rev-vdW-DF2 run on the reaction SiHCl3* → SiHCl2* + Cl* on Si-terminated TaSi2(10-12) (remark: a lower path, on which other bonds change too, may exist) finished: dTS(Si-Cl), breaking bond = 2.25 Å, magnitude of the TS imaginary frequency with the slab atoms held fixed = 39 cm⁻¹, q_Bader(ads) at the TS = -0.31 e, E_ZPE(TS) − E_ZPE(IS) = -0.04 eV
BEEF-vdW on rev-vdW-DF2 geometries run on pristine (1̄11) facet of monoclinic-phase HfO₂, ordered monolayer of the carboxylic acid C13H10O2 (R-COOH → RCOO* + H*, R = biphenyl-4-yl, H* on a surface anion), surface density 4.58 molecules per nm², 2 in each cell (remark: this kind of calculation missed its lab check; such changes were mostly too negative) finished: Φ_coated − Φ_uncoated (step in E_vac at zero band bending) = -2.03 eV
PBE0-D3(BJ) run on gaseous Si(OMe)3(dmae), dmae: 2-dimethylaminoethoxo finished: electric dipole moment = 1.19 D, E_HOMO = -6.19 eV, calculated frontier orbital energy gap = 6.00 eV, zero-point correction = 720.3 kJ/mol, standard-state entropy at 298 K = 572 J/(mol K), harmonic wavenumber of the strongest infrared band = 1156 cm⁻¹
rev-vdW-DF2 run on loss of one Cl atom from adsorbed SiCl₃CH₃ to the W(110) surface, leaving SiCl₂CH₃* and Cl* (remark: this method missed its lab check) finished: reaction barrier measured from the adsorbed reactant = 0.17 eV, apparent activation energy relative to the gas-phase reactant = -0.47 eV
a collision-limit estimate on ωB97M(2)//PBE0-D3(BJ) run on gas-phase reaction [Y(iBu)3]2 → 2 Y(iBu)3 (remark: not checked against measurements) finished: log10 of an upper bound on the high-pressure rate constant in s⁻¹ at 200 °C = -1.2, log10 of an upper bound on the high-pressure rate constant in s⁻¹ at 300 °C = 2.7, log10 of an upper bound on the high-pressure rate constant in s⁻¹ at 400 °C = 5.4
r²SCAN+rVV10//rev-vdW-DF2 run on adsorbed SiCl₃ on Ru(0001) (remark: the same calculation in rev-vdW-DF2 missed its lab check) finished: formation energy E_f with respect to gaseous HCl, SiH₄ and H₂ = -4.83 eV
RPBE run on copper atom replacing aluminum at the Σ3 [11̄0](112) symmetric tilt grain boundary in RhAl of CsCl type, one solute per 0.87 nm² of boundary area (remark: not checked against measurements) finished: solute segregation energy to the energetically preferred site from a substitutional site in bulk RhAl (negative if bound) = -0.08 eV
transition-state theory on ωB97M-V//r²SCAN+rVV10 run on amorphous SiO2 with 4.1 OH per nm², reaction O-H* + SiH2(NEt2)2 → O-SiH2(NEt2)* + HNEt2 (SiH2(NEt2)2 = bis(diethylamino)silane) at a full inhibitor layer of (dimethylamino)trimethylsilane (bound by SiMe3(NMe2) + H* → SiC3H9* + C2H7N; 2.8 per nm²), less one molecule per cell,, 1.45 nm² cell, gas at 10 Pa (remark: not checked against measurements; one patch of a glass that a learned potential made; the slab has a lower form; with estimated vibrations) finished: activation energy for reaction out of the adsorbed state from the Arrhenius equation at 250 °C = 0.59 eV, log10(k/s⁻¹) from the adsorbed state at 250 °C = 5.5, log kb (base 10, backward reaction, s⁻¹) at 250 °C = 1.7, log10 of the reaction probability at 250 °C = -6.6